{"compound": "otherwise H-covered Si(001)-2×1", "system": "reaction GeH3* + H* → GeH2* + H2(g) (elimination from an adsorbed fragment; the group's H leaves with the other site's H) at the two atoms of one dimer (Ge-GeH3 and Ge-H), 2.36 nm² cell", "method": "HSE06-D3(BJ)//r2SCAN+rVV10 with a CCSD(T) cluster correction", "remark": "not checked against measurements; the path's product lies well above the lowest", "ΔE_rxn (adsorbed products, before desorption) [eV]": 2.24}
{"compound": "α-cristobalite SiO2(101) surface with 4.9 single silanol groups per nm²", "system": "Hf atom (in HHfI2O; bonded to O and 2 I, and to 2 O of the surface) of the adsorbed product of the step O-HfI3* + H2O → O-HfI2(OH)* + HI (earlier: HfI4 binds at O-H and loses I as HI), coverage 0.61 per nm²", "method": "r2SCAN+rVV10", "remark": "the product may have lower forms", "d_Hf-O [angstrom]": 1.97, "shortest Hf–I bond [angstrom]": 2.72, "length of the longest hafnium–iodine bond [angstrom]": 2.79, "closest Hf–O contact distance to the surface [angstrom]": 1.92, "longest Hf–O(surf) bond length [angstrom]": 2.31, "height above the topmost non-hydrogen atom of the adsorbate-free surface [angstrom]": 1.2}
{"compound": "the reaction cyclo[CH2CHCHCHCHCH]* → C6H6* + H* on Mo(321)", "method": "rev-vdW-DF2", "C–H distance in the transition state, breaking bond [angstrom]": 1.45, "magnitude of the imaginary frequency at the transition state in the rigid-slab approximation [1/cm]": 918, "net adsorbate charge at the transition state from Bader analysis [e]": -1.06, "E_ZPE(TS) − E_ZPE(IS) [eV]": -0.13}
{"compound": "amorphous InGaZnO4 (a-InGaZnO4)", "system": "O atom (bonded to 2 Ga and 2 Zn; to 2 Ga and 1 Zn without the defect; 3.66 Å from the defect) at an O vacancy (charge +2; the missing O was bonded to 1 Ga and 2 Zn; nearest metals Zn at 1.9 Å, Ga at 2.1 Å, Zn at 2.6 Å, Zn at 2.8 Å and Zn at 3.3 Å)", "method": "HSE06 on r2SCAN geometries", "remark": "such values missed their lab check; a learned potential made the glass", "C_Q(¹⁷O) [MHz]": 2.60}
{"compound": "gallium monophosphide", "system": "Au replacing Ga, net spin 3 μB at charge +1 and 2 μB at charge 0", "method": "r2SCAN", "remark": "the spin is unsure; a lower electronic state was found; one charge would lose its carrier to a band; such barriers missed their lab check, and real ones can be far lower", "ΔE_b for hole capture, q = 0 (classical, from potential energy curves along the configuration coordinate) [eV]": 0.05, "Marcus barrier height for hole trapping at the defect with charge 0 [eV]": 0.05}
{"compound": "the reaction Ru(C2H5)(CO)* → Ru(CO)* + C2H5* on Ru(10-11)", "method": "rev-vdW-DF2", "Ru–C distance in the transition state, breaking bond [angstrom]": 2.96, "magnitude of the imaginary frequency at the transition state in the rigid-slab approximation [1/cm]": 167, "net adsorbate charge at the transition state from Bader analysis [e]": -0.60, "E_ZPE(TS) − E_ZPE(IS) [eV]": -0.04}
{"compound": "bare C54-TiSi2(001)", "system": "surface Ti atom (bonded to 8 Si, and to O of the adsorbate; level with the adsorbate-free surface's top heavy atom; one of 2 alike) beside intact adsorbed acetylacetone (enol), coverage 0.64 per nm²", "method": "RPBE ΔSCF on r2SCAN+rVV10 geometries", "remark": "its lab check passed, but had no case like this; the thin slab distorts; the surface is metastable, as it has a lower form", "Ti 2p3/2 binding energy shift relative to the substrate peak [eV]": 0.65}
{"compound": "non-crystalline Al2O3 with 7.2 surface OH groups per square nanometer", "system": "WCl5 adsorbed on a full inhibitor layer of acetylacetone (enol) (bound by Hacac + OH* → C5H7O2* + H2O; 3.6 per nm²), less one molecule per cell,, 1.11 nm² cell", "method": "transition-state theory on HSE06-D3(BJ)//r2SCAN+rVV10", "remark": "not checked against measurements; one patch of a glass that a learned potential made; the slab has a lower form; with estimated vibrations", "Arrhenius activation energy for molecular desorption (400 °C) [eV]": 1.15, "base-10 logarithm of the rate constant for desorption of the intact molecule in s⁻¹ at 250 °C": 7.0, "base-10 logarithm of the rate constant for desorption of the intact molecule in s⁻¹ at 400 °C": 9.5, "base-10 logarithm of the rate constant for desorption of the intact molecule in s⁻¹ at 550 °C": 11.0}
{"compound": "Al–Cd pair (neutral atoms, isolated)", "system": "lowest electronic state found, head-on collision, by centre-of-mass energy", "method": "scalar-relativistic Hartree-Fock", "remark": "not checked against measurements", "minimum internuclear distance at a collision energy of 1 eV [angstrom]": 2.314, "minimum internuclear distance at a collision energy of 3 eV [angstrom]": 2.002, "minimum internuclear distance at a collision energy of 10 eV [angstrom]": 1.614, "minimum internuclear distance at a collision energy of 30 eV [angstrom]": 1.300, "minimum internuclear distance at a collision energy of 100 eV [angstrom]": 1.014, "minimum internuclear distance at a collision energy of 300 eV [angstrom]": 0.777}
{"compound": "amorphous Si3N4 with surface densities of 4.3 NH2 and 4.3 NH per nm²", "system": "reaction N-H* + Ru(tmm)(CO)3 → N-Ru(CO)3(tmm·H)* (Ru(tmm)(CO)3 = tricarbonyl(trimethylenemethane)ruthenium) at a full inhibitor layer of acetic acid (bound by AcOH + NH2* → C2H3O2* + NH3; 4.3 per nm²), 1.16 nm² cell, gas at 10 Pa", "method": "transition-state theory on optB88-vdW//r2SCAN+rVV10", "remark": "not checked against measurements; its edge-sharing tetrahedra may be unusually reactive; one patch of a glass that a learned potential made; other bonds change too; the product can fall back, so it assumes a further step that takes 1 s; the slab has a lower form; with estimated vibrations", "log10(r_net / s⁻¹) per site at 150 °C, competing reactions neglected": -23.5, "log10(r_net / s⁻¹) per site at 250 °C, competing reactions neglected": -20.9, "log10(r_net / s⁻¹) per site at 350 °C, competing reactions neglected": -19.7}
{"compound": "the reaction C2H4* + O* → CH2CH* + OH* on Co(0001)", "method": "r2SCAN+rVV10//rev-vdW-DF2", "remark": "not checked against measurements", "energy change of the surface reaction, each species adsorbed on its own [eV]": 0.28}
{"compound": "Ag(111) with 0.9 Cl per nm² on its terrace", "system": "etch step *AgCl + *Cl → AgCl2(g) (the Ag is an adatom, and takes Cl from the terrace), 1.15 nm² cell", "method": "transition-state theory on rev-vdW-DF2//r2SCAN+rVV10", "remark": "not checked against measurements; the products lie above the transition state; the saddle may be that of another motion", "log10[k(25 °C)/s⁻¹] for crossing the barrier": 11.4, "log10[k(250 °C)/s⁻¹] for crossing the barrier": 11.8, "log10[k(600 °C)/s⁻¹] for crossing the barrier": 12.1}